Computed values

orthorhombic AsLi₃O₄ [Pmn2₁], +1% isotropic strain within the (001) plane by PET-OMAD-S (machine-learned potential) → volume 11 A^3/atom